amorphous Ta0.58Y0.37Hf0.05O2.1
functional: r2SCAN+rVV10
remark: a learned potential made the glass; this method failed its lab check; its conductivities tend to be low
Allen-Feldman thermal conductivity at 600 K: 0.881 W/(m K)

amorphous Si38H35N27 at 2.098 g/cm³
functional: r2SCAN+rVV10
remark: a learned potential made the glass; this method failed its lab check; its conductivities tend to be low
Allen-Feldman thermal conductivity at 600 K: 0.792 W/(m K)

amorphous Si-B (11 at.% B, balance Si, ρ = 2.267 g/cm³)
functional: r2SCAN+rVV10
remark: a learned potential made the glass; this method failed its lab check; its conductivities tend to be low
Allen-Feldman thermal conductivity at 600 K: 0.812 W/(m K)

amorphous Sb27Ge17Se56
functional: r2SCAN+rVV10
remark: a learned potential made the glass; this method failed its lab check; its conductivities tend to be low
Allen-Feldman thermal conductivity at 600 K: 0.160 W/(m K)

amorphous Sn0.65In0.25Ga0.1Ox
functional: r2SCAN+rVV10
remark: a learned potential made the glass; this method failed its lab check; its conductivities tend to be low
Allen-Feldman thermal conductivity at 100 K: 0.440 W/(m K)
Allen-Feldman thermal conductivity at 150 K: 0.589 W/(m K)
Allen-Feldman thermal conductivity at 200 K: 0.693 W/(m K)
Allen-Feldman thermal conductivity at 250 K: 0.767 W/(m K)
Allen-Feldman thermal conductivity at 400 K: 0.882 W/(m K)
Allen-Feldman thermal conductivity at 500 K: 0.917 W/(m K)

amorphous Y0.35Si0.3B0.27Al0.08O1.65
functional: r2SCAN+rVV10
remark: a learned potential made the glass; this method failed its lab check; its conductivities tend to be low
Allen-Feldman thermal conductivity at 100 K: 0.407 W/(m K)
Allen-Feldman thermal conductivity at 150 K: 0.545 W/(m K)
Allen-Feldman thermal conductivity at 200 K: 0.636 W/(m K)
Allen-Feldman thermal conductivity at 250 K: 0.699 W/(m K)
Allen-Feldman thermal conductivity at 400 K: 0.804 W/(m K)
Allen-Feldman thermal conductivity at 500 K: 0.842 W/(m K)

amorphous Al85Y15 oxide
functional: r2SCAN+rVV10
remark: a learned potential made the glass; this method failed its lab check; its conductivities tend to be low
Allen-Feldman thermal conductivity at 100 K: 0.506 W/(m K)
Allen-Feldman thermal conductivity at 150 K: 0.792 W/(m K)
Allen-Feldman thermal conductivity at 200 K: 1.01 W/(m K)
Allen-Feldman thermal conductivity at 250 K: 1.17 W/(m K)
Allen-Feldman thermal conductivity at 400 K: 1.44 W/(m K)
Allen-Feldman thermal conductivity at 500 K: 1.53 W/(m K)

amorphous Si0.62P0.3Y0.08O2.11
functional: r2SCAN+rVV10
remark: a learned potential made the glass; this method failed its lab check; its conductivities tend to be low
Allen-Feldman thermal conductivity at 600 K: 0.904 W/(m K)

amorphous Si75Zr17B8 oxide
functional: r2SCAN+rVV10
remark: a learned potential made the glass; the cells have voids; this method failed its lab check; its conductivities tend to be low
Allen-Feldman thermal conductivity at 100 K: 0.397 W/(m K)
Allen-Feldman thermal conductivity at 150 K: 0.533 W/(m K)
Allen-Feldman thermal conductivity at 200 K: 0.626 W/(m K)
Allen-Feldman thermal conductivity at 250 K: 0.694 W/(m K)
Allen-Feldman thermal conductivity at 400 K: 0.817 W/(m K)
Allen-Feldman thermal conductivity at 500 K: 0.863 W/(m K)

amorphous Al0.55Hf0.45O1.72
functional: r2SCAN+rVV10
remark: a learned potential made the glass; this method failed its lab check; its conductivities tend to be low
Allen-Feldman thermal conductivity at 100 K: 0.376 W/(m K)
Allen-Feldman thermal conductivity at 150 K: 0.565 W/(m K)
Allen-Feldman thermal conductivity at 200 K: 0.717 W/(m K)
Allen-Feldman thermal conductivity at 250 K: 0.832 W/(m K)
Allen-Feldman thermal conductivity at 400 K: 1.03 W/(m K)
Allen-Feldman thermal conductivity at 500 K: 1.09 W/(m K)

amorphous Al0.5Nb0.5O2
functional: r2SCAN+rVV10
remark: a learned potential made the glass; this method failed its lab check; its conductivities tend to be low
Allen-Feldman thermal conductivity at 100 K: 0.433 W/(m K)
Allen-Feldman thermal conductivity at 150 K: 0.615 W/(m K)
Allen-Feldman thermal conductivity at 200 K: 0.747 W/(m K)
Allen-Feldman thermal conductivity at 250 K: 0.844 W/(m K)
Allen-Feldman thermal conductivity at 400 K: 1.01 W/(m K)
Allen-Feldman thermal conductivity at 500 K: 1.07 W/(m K)

amorphous yttrium hafnium oxynitride (Hf/(Y+Hf) = 0.45, N/(N+O) = 0.27)
functional: r2SCAN+rVV10
remark: a learned potential made the glass; this method failed its lab check; its conductivities tend to be low
Allen-Feldman thermal conductivity at 600 K: 0.934 W/(m K)

amorphous Ge0.3P0.1Te0.43Se0.17
functional: r2SCAN+rVV10
remark: a learned potential made the glass; this method failed its lab check; its conductivities tend to be low
Allen-Feldman thermal conductivity at 600 K: 0.138 W/(m K)

amorphous B75N15Si10 at 2.677 g/cm³
functional: r2SCAN+rVV10
remark: a learned potential made the glass; this method failed its lab check; its conductivities tend to be low
Allen-Feldman thermal conductivity at 100 K: 0.452 W/(m K)
Allen-Feldman thermal conductivity at 150 K: 0.776 W/(m K)
Allen-Feldman thermal conductivity at 200 K: 1.05 W/(m K)
Allen-Feldman thermal conductivity at 250 K: 1.26 W/(m K)
Allen-Feldman thermal conductivity at 400 K: 1.64 W/(m K)
Allen-Feldman thermal conductivity at 500 K: 1.77 W/(m K)

amorphous Ga32Sn30Zn21Zr17 oxide
functional: r2SCAN+rVV10
remark: a learned potential made the glass; this method failed its lab check; its conductivities tend to be low
Allen-Feldman thermal conductivity at 100 K: 0.463 W/(m K)
Allen-Feldman thermal conductivity at 150 K: 0.624 W/(m K)
Allen-Feldman thermal conductivity at 200 K: 0.735 W/(m K)
Allen-Feldman thermal conductivity at 250 K: 0.813 W/(m K)
Allen-Feldman thermal conductivity at 400 K: 0.934 W/(m K)
Allen-Feldman thermal conductivity at 500 K: 0.971 W/(m K)

amorphous aluminum hafnium lanthanum oxynitride (Hf/(Al+Hf+La) = 0.17, La/(Al+Hf+La) = 0.16, N/(N+O) = 0.42)
functional: r2SCAN+rVV10
remark: a learned potential made the glass; this method failed its lab check; its conductivities tend to be low
Allen-Feldman thermal conductivity at 100 K: 0.346 W/(m K)
Allen-Feldman thermal conductivity at 150 K: 0.523 W/(m K)
Allen-Feldman thermal conductivity at 200 K: 0.662 W/(m K)
Allen-Feldman thermal conductivity at 250 K: 0.767 W/(m K)
Allen-Feldman thermal conductivity at 400 K: 0.944 W/(m K)
Allen-Feldman thermal conductivity at 500 K: 1.00 W/(m K)

amorphous Sn0.71Zr0.29O2
functional: r2SCAN+rVV10
remark: a learned potential made the glass; this method failed its lab check; its conductivities tend to be low
Allen-Feldman thermal conductivity at 100 K: 0.445 W/(m K)
Allen-Feldman thermal conductivity at 150 K: 0.613 W/(m K)
Allen-Feldman thermal conductivity at 200 K: 0.735 W/(m K)
Allen-Feldman thermal conductivity at 250 K: 0.821 W/(m K)
Allen-Feldman thermal conductivity at 400 K: 0.958 W/(m K)
Allen-Feldman thermal conductivity at 500 K: 1.00 W/(m K)

amorphous Zr0.5Bi0.4Ti0.1O1.8
functional: r2SCAN+rVV10
remark: a learned potential made the glass; this method failed its lab check; its conductivities tend to be low
Allen-Feldman thermal conductivity at 600 K: 0.871 W/(m K)

amorphous Si0.58La0.3Ca0.12O1.73
functional: r2SCAN+rVV10
remark: a learned potential made the glass; this method failed its lab check; its conductivities tend to be low
Allen-Feldman thermal conductivity at 600 K: 0.760 W/(m K)

amorphous In0.84Sn0.06Ga0.05Zn0.05O1.51
functional: r2SCAN+rVV10
remark: a learned potential made the glass; this method failed its lab check; its conductivities tend to be low
Allen-Feldman thermal conductivity at 600 K: 0.900 W/(m K)

amorphous Si66Y23P11 oxide
functional: r2SCAN+rVV10
remark: a learned potential made the glass; this method failed its lab check; its conductivities tend to be low
Allen-Feldman thermal conductivity at 100 K: 0.394 W/(m K)
Allen-Feldman thermal conductivity at 150 K: 0.523 W/(m K)
Allen-Feldman thermal conductivity at 200 K: 0.610 W/(m K)
Allen-Feldman thermal conductivity at 250 K: 0.672 W/(m K)
Allen-Feldman thermal conductivity at 400 K: 0.786 W/(m K)
Allen-Feldman thermal conductivity at 500 K: 0.828 W/(m K)

amorphous SnInOx (Sn:In = 76:24)
functional: r2SCAN+rVV10
remark: a learned potential made the glass; this method failed its lab check; its conductivities tend to be low
Allen-Feldman thermal conductivity at 600 K: 0.965 W/(m K)

amorphous Sn0.63Ga0.32Zn0.05O1.79
functional: r2SCAN+rVV10
remark: a learned potential made the glass; this method failed its lab check; its conductivities tend to be low
Allen-Feldman thermal conductivity at 600 K: 0.975 W/(m K)

amorphous Hf0.59Nb0.29Y0.12O2.08
functional: r2SCAN+rVV10
remark: a learned potential made the glass; this method failed its lab check; its conductivities tend to be low
Allen-Feldman thermal conductivity at 100 K: 0.404 W/(m K)
Allen-Feldman thermal conductivity at 150 K: 0.559 W/(m K)
Allen-Feldman thermal conductivity at 200 K: 0.676 W/(m K)
Allen-Feldman thermal conductivity at 250 K: 0.762 W/(m K)
Allen-Feldman thermal conductivity at 400 K: 0.902 W/(m K)
Allen-Feldman thermal conductivity at 500 K: 0.946 W/(m K)